First-principles data

| Formula | Space group | Theory | Remark | Net moment [μB/atom] |
|---|---|---|---|---|
| Hg1 Mo2 Ta7 | P4/nmm | r²SCAN+rVV10 | - | 0.0 |
| hexagonal SrNiO3 | P63/mmc | r²SCAN+U | - | 0.0 |
| monoclinic SiAs | C2/m | HSE06+D3 | - | 0.0 |
| S1 Te1 Ti1 | P3m1 | r²SCAN+D4 | - | 0.0 |
| Ni5 S8 | F-43m | DFT-PBE | - | 0.0 |
| Si5 Te1 Th3 | Ama2 | r²SCAN+rVV10 | - | 0.0 |
| Li2SeO4·H2O | P21 | DFT (r2SCAN) | - | 0.0 |
| NaTh4Co4 | Pmmn | r²SCAN+rVV10 | - | 0.0 |
| Li5Cr3O7 | P21/m | DFT (r2SCAN) | - | 0.0 |
| Ti4As5 | P-6m2 | DFT (r2SCAN) | - | 0.0 |
| Ba1 H6 Li2 Ra1 | Fm-3m | DFT (r2SCAN) | - | 0.0 |
| ThUAl6 | P-6m2 | DFT-PBE | - | 0.0 |
| Ag3 Cd2 | P-3m1 | DFT (r2SCAN) | - | 0.0 |
| Cu3Te2 | P4/nmm | DFT (r2SCAN) | - | 0.0 |
| MnP-type FeP | Pnma | DFT (r2SCAN) | - | 0.0 |
| Ge2 N3 Ti4 | P-3m1 | DFT (r2SCAN) | - | 0.0 |
| Ba3P2 | R-3c | r²SCAN+rVV10 | - | 0.0 |
| Bi2 K1 O6 Sr1 | P21/m | DFT (r2SCAN) | - | 0.0 |
| Cd1 Sm1 Sn1 | P63/mmc | DFT (r2SCAN) | 4f moments left out | 0.0 |
| C5 Lu1 U2 Zr2 | R-3m | DFT (r2SCAN) | - | 0.0 |
| Zn2ThGe4O12 | R-3 | hybrid DFT (HSE06) | - | 0.0 |
| In1 Ru1 Sc2 | P4/mmm | r²SCAN+rVV10 | - | 0.0 |
| Al2 Be3 Co1 | P63/mmc | DFT (r2SCAN) | - | 0.0 |
| Sc3GaO6 | R-3 | PBE0 | - | 0.0 |
| NaNiSi | P4/nmm | r²SCAN+rVV10 | - | 0.0 |
| Br3 Rb1 Sr1 | Pnma | r²SCAN+rVV10 | - | 0.0 |
| Pd2 Pt2 Te1 | Cmcm | DFT (r2SCAN) | the magnetic order is undecided | 0.0 |
| P5 Tc1 W4 | Cm | DFT-PBEsol | - | 0.0 |
| Ag5 Al5 Ba1 K1 | Amm2 | DFT (r2SCAN) | - | 0.0 |
| La1 Si1 Zr1 | I4/mmm | r²SCAN+rVV10 | - | 0.5 |
| Cl5 Dy1 Na2 | P21/c | r²SCAN+rVV10 | 4f moments left out | 0.0 |
| Er1 Pt1 | Pnma | DFT (r2SCAN) | 4f moments left out | 0.0 |